Simulation summary

Compound & Case & Theory & Remark & Ga 1s BE shift (initial state only) vs. mean Ga BE of the defect-free film [eV] & Initial-state Ga 1s core-level binding energy shift relative to the same atom in the defect-free structure [eV] \\
\hline
underdense amorphous InGaZnO$_{4}$ of density 5.24 g/cm³ & Ga atom (bonded to 5 O; 2.76 Å from the defect) at interstitial H (charge -1; as a hydroxyl; nearest metals In at 2.6 Å, In at 2.6 Å, Ga at 2.7 Å, Ga at 2.8 Å and In at 2.8 Å) & r2SCAN & not checked against measurements; a learned potential made the glass; metals trap two of the electrons, and in HSE06 such forms are almost never as stable as charge +1; without the cell's charged background, about 0.2 eV higher per unit of positive charge; with the core hole its sign may differ & 0.27 & -0.32 \\
amorphous In-Ga-Zn oxide (In:Ga:Zn = 3:2:1) & Ga atom (bonded to 4 O; 3.75 Å from the defect) at an O vacancy holding one H (charge +1; as H on metal; the missing O was bonded to 2 In and 1 Zn; nearest metals In at 1.9 Å, Zn at 2.3 Å, In at 2.6 Å, Ga at 2.9 Å and Ga at 3.3 Å) & r2SCAN & not checked against measurements; a learned potential made the glass; includes a lasting rearrangement of the glass; without the cell's charged background, about 0.2 eV higher per unit of positive charge; with the core hole its sign may differ & 0.33 & 0.36 \\